Simulation summary

When the (010) surface of SrZnO2 [Pnma] (8.3 Å film) is calculated with r2SCAN, the surface energy is 1.51 J/m².
We ran MS-PBEl on the CsRhSe2(11-20) surface [R3m] (5.8 Å thin film) (remark: doubtful: it includes the strain energy of another functional's geometry) and found that its surface energy is 0.38 J/m².
We ran vdW-DF2 on the LaIrGe(001) surface [P213] (9.7 Å thin film) (remark: doubtful: it includes the strain energy of another functional's geometry) and found that its surface energy is 1.07 J/m².
We ran PBEsol on the Zr2W2C3(11-20) surface [R-3m] (4.7 Å thin film) and found that its surface energy is 3.36 J/m².
We ran r2SCAN on the CaSn2S3(110) surface [I4/mmm] (5.7 Å thin film) (remark: doubtful: the reference from which the result counts may be unsound) and found that its surface energy is 0.14 J/m².
We ran PBEsol on the (101) surface of Y4Ag [I4/mmm] (6.9 Å film) and found that its surface energy is 1.17 J/m².
We ran r2SCAN on the Sc5Sb4S(110) surface [I4/mmm] (11.4 Å thin film) and found that its surface energy is 0.48 J/m².
When the Sc2Au6In(100) surface [C2/m] (8.7 Å thin film) is calculated with r2SCAN, the surface energy is 1.24 J/m².
We ran AM05 on the CaAlSiH(11-20) surface [P3m1] (10.3 Å thin film) and found that its surface energy is 1.02 J/m².
We ran LDA on the Sr2SbBr(101) surface [I41/amd] (11.6 Å thin film) and found that its surface energy is 0.52 J/m².
We ran r2SCAN on the Ra2AuO3(001) surface [Immm] (6.7 Å thin film) and found that its surface energy is 0.51 J/m².
We ran r²SCAN+D4+SOC on the CsAcTe2(11-20) surface [R-3m] (7.2 Å thin film) (remark: doubtful: it includes the strain energy of another functional's geometry) and found that its surface energy is 0.54 J/m².